1. wurtzite GaN (space group P63mc), Ga on N's site, charge -2: r2SCAN atoms-in-molecules (AIM) charge of one gallium atom 0.0 Å from the defect's center -0.58 e, 4-atom average of the Ga net atomic charge (Bader) at 2.2 Å from the defect center 1.09 e, atoms-in-molecules (AIM) charge of one gallium atom 3.1 Å from the defect's center 1.62 e, 10-atom average of the N net atomic charge (Bader) at 3.3 Å from the defect center -1.61 e
2. α-Al2O3 (space group R-3c), Ga on Al's site next to interstitial H, charge -1, atom: Ga with 1 H at 1.58 Å and 6 O at 1.95 to 2.22 Å, part of the defect: r2SCAN net Bader charge on Ga in the ground state 1.86 e
3. β-Ga2O3 (space group C2/m, no. 12), N in an interstitial position (N_i), charge +3, atom: Ga with 5 O at 1.89 to 2.04 Å, 4.1 Å from the defect: r2SCAN (remark: metastable, as the same atoms form a lower defect) net Bader charge on Ga in the ground state 1.96 e, change in Ga Bader charge relative to the perfect crystal -0.04 e
4. single Ga adatom on suspended graphene with a tetravacancy made by removing one C atom and its three neighbours, each of its 6 edge atoms terminated by one H, at the relaxed adatom position: r2SCAN+rVV10 Q_B(Ga) 0.54 e, m_Hirshfeld(Ga) 0.01 Bohr magnetons, total magnetic moment 1 Bohr magnetons, shortest Ga-C distance 2.45 angstrom
5. GaAs, Si dopant on an As site paired with a vacancy on the As sublattice (SiAs–VAs), q = 0: r2SCAN atoms-in-molecules (AIM) charge of one gallium atom 1.6 Å from the defect's center 0.37 e, atoms-in-molecules (AIM) charge of one gallium atom 3.0 Å from the defect's center 0.44 e, 2-atom average of the Ga net atomic charge (Bader) at 3.1 Å from the defect center 0.51 e, atoms-in-molecules (AIM) charge of one arsenic atom 3.3 Å from the defect's center -0.64 e, atoms-in-molecules (AIM) charge of one gallium atom 3.5 Å from the defect's center 0.61 e, atoms-in-molecules (AIM) charge of one gallium atom 3.8 Å from the defect's center 0.42 e
6. CuAu-I ordered InGaAs2, vacancy on the As sublattice paired with H in an interstitial position (V_As–H_i), q = 0, mostly random alloy modeled by alternating In/Ga (001) layers: r2SCAN (remark: the vacancy's electrons may be shared out unevenly) atoms-in-molecules (AIM) charge of one gallium atom 2.1 Å from the defect's center 0.73 e, 2-atom average of the In net atomic charge (Bader) at 2.4 Å from the defect center 0.55 e, atoms-in-molecules (AIM) charge of one gallium atom 3.3 Å from the defect's center 0.61 e, 2-atom average of the As net atomic charge (Bader) at 3.7 Å from the defect center -0.70 e, atoms-in-molecules (AIM) charge of one arsenic atom 3.8 Å from the defect's center -0.70 e, 2-atom average of the As net atomic charge (Bader) at 3.9 Å from the defect center -0.67 e
7. one Ga atom on free-standing monolayer GaS with one S vacancy in the upper face, where it lands from below: r2SCAN+rVV10 Q_B(Ga) 0.68 e, m_Hirshfeld(Ga) 0.00 Bohr magnetons, total magnetic moment 1 Bohr magnetons, shortest Ga-S distance 2.72 angstrom
8. adsorbate-free Mo(110), Ga atom (bonded to 4 Mo of the surface) of reacted GaCl3 (split into Ga (on Mo) and 3 × Cl (on Mo)), at a coverage of 0.89/nm²: r2SCAN on r2SCAN+rVV10 geometries (remark: other products may be lower) Ga Bader charge (ground state) -0.11 e, QTAIM charge of Ga in the presence of the core hole, including the hole's charge -0.28 e, adsorbate Bader electron gain in the core-hole state (overstates charge transfer) 1.16
9. single Ga impurity in carbon-doped silicon oxide (SiCOH) with 25% CH2 bridging, charge state +1, averaged over cells: r2SCAN (remark: the glass is a bond-switching model) Q_Bader(Ga) at the initial minimum of the migration path 0.84 e, total magnetisation at the starting point of the migration path 0 Bohr magnetons, nearest-neighbour distance of Ga in the initial state of migration 2.27 angstrom, strain energy of the glass in the initial state of migration 0.41 eV
10. Ga interstitial in a-AlN, charge state +1, averaged over the lowest-energy site in each cell: r2SCAN (remark: a learned potential made the glass) Q_B(Ga) 0.42 e, total magnetic moment 0 Bohr magnetons
11. β-Si3N4(0001) surface with 6.0 NH2 and 6.0 NH groups per nm², Ga atom (bonded to 3 C, and to N of the surface) of intact adsorbed GaMe3, at a coverage of 0.67/nm²: r2SCAN on r2SCAN+rVV10 geometries Ga Bader charge (ground state) 1.32 e, QTAIM charge of Ga in the presence of the core hole, including the hole's charge 1.59 e, adsorbate Bader electron gain in the core-hole state (overstates charge transfer) 0.15
12. amorphous InGaZnO4 surface with OH at an areal density of 6.9 nm⁻², Ga atom (in C2H6Ga; bonded to 2 C, and to 2 O of the surface) of reacted GaMe3 (split into C2H6Ga (on O) and CH3 (on Ga)), at a coverage of 0.86/nm²: r2SCAN on r2SCAN+rVV10 geometries (remark: one small patch, and a learned potential made the glass; the surface is metastable, as it has a lower form; other products may be lower) Ga Bader charge (ground state) 1.50 e, QTAIM charge of Ga in the presence of the core hole, including the hole's charge 1.82 e, adsorbate Bader electron gain in the core-hole state (overstates charge transfer) 0.26
13. AlSb (space group F-43m, no. 216), Al-site Ga at the (111) ISF, q = 0: r2SCAN (VASP) Bader charge on Ga at the site closest to the fault plane 0.4 e, distance from Ga on the site closest to the fault plane to its nearest Sb neighbor 2.669 angstrom, off-center displacement of Ga at the site closest to the fault plane 0.01 angstrom, Q_Bader(Ga), far from the fault 0.4 e, minimum Ga–Sb distance far from the fault plane 2.666 angstrom, Ga off-site displacement (far from the fault plane) 0.00 angstrom
14. one extra Ga atom in 7% F fluorosilicate glass (SiOF), charge state +1, averaged over cells: r2SCAN (remark: the glass is a bond-switching model) QTAIM charge of Ga at the transition state of migration 0.89 e, saddle-point net spin moment for migration 0 Bohr magnetons, Ga nearest-neighbor distance at the top of the migration barrier 2.38 angstrom, E_strain of the glass (transition state of migration) 0.68 eV
15. single Ga impurity in OSG (SiCOH) with a CH3/Si ratio of 1, charge state +1, averaged over cells: r2SCAN (remark: the glass is a bond-switching model) Q_Bader(Ga) at the initial minimum of the migration path 0.82 e, total magnetisation at the starting point of the migration path 0 Bohr magnetons, nearest-neighbour distance of Ga in the initial state of migration 2.31 angstrom, strain energy of the glass in the initial state of migration 0.52 eV
16. GaP, vacancy on the P sublattice (VP), q = -1: r2SCAN (remark: the vacancy's electrons may be shared out unevenly) 4-atom average of the Ga net atomic charge (Bader) at 2.0 Å from the defect center 0.55 e, 4-atom average of the P net atomic charge (Bader) at 3.6 Å from the defect center -0.79 e, 8-atom average of the P net atomic charge (Bader) at 3.9 Å from the defect center -0.80 e, 4-atom average of the Ga net atomic charge (Bader) at 4.6 Å from the defect center 0.79 e
17. one Ga atom on free-standing pristine monolayer 1H-TaS2, where it lands: rev-vdW-DF2 Q_B(Ga) 0.64 e, m_Hirshfeld(Ga) 0.00 Bohr magnetons, total magnetic moment 0 Bohr magnetons, shortest Ga-S distance 2.71 angstrom, shortest Ga-Ta distance 3.49 angstrom
18. one extra Ga atom in porous carbon-doped silicon oxide (SiCOH) with two methyl groups for each three Si, charge state +1, averaged over the lowest-energy site in each cell: r2SCAN (remark: the glass is a bond-switching model) Q_B(Ga) 0.83 e, total magnetic moment 0 Bohr magnetons
19. RuAl (space group Pm-3m, no. 221), Ru-site Ga at the (110) generalized stacking fault, at the energy maximum along the [001] slip path,: r2SCAN (remark: this method probably overstates the magnetism) Bader charge on Ga at the site closest to the fault plane -0.45 e, d_min(Ga–X) at the site nearest the fault plane, X = any neighboring atom 2.637 angstrom, Q_Bader(Ga), far from the fault -0.48 e, shortest bond length of Ga in the bulk-like region away from the fault 2.71 angstrom
20. Ga interstitial in a-Si3N4, charge state +1, averaged over cells: r2SCAN (remark: a learned potential made the glass; the guest binds to a flaw of the glass in some cells) Q_Bader(Ga) at the initial minimum of the migration path 1.05 e, total magnetisation at the starting point of the migration path 0 Bohr magnetons, nearest-neighbour distance of Ga in the initial state of migration 1.99 angstrom, strain energy of the glass in the initial state of migration 2.29 eV
21. added gallium atom in amorphous SiO2 of normal density made by bond switching, charge state +1, averaged over the lowest-energy site in each cell: r2SCAN (remark: the glass is a bond-switching model) Q_B(Ga) 0.88 e, total magnetic moment 0 Bohr magnetons
22. Si(100)-(2×1):H,OH with one of each on every dimer and all OH along the same edge of the row, Ga atom (bonded to 3 C, and to O of the surface) of intact adsorbed GaMe3, at a coverage of 0.85/nm²: r2SCAN on r2SCAN+rVV10 geometries Ga Bader charge (ground state) 1.33 e, QTAIM charge of Ga in the presence of the core hole, including the hole's charge 1.61 e, adsorbate Bader electron gain in the core-hole state (overstates charge transfer) 0.13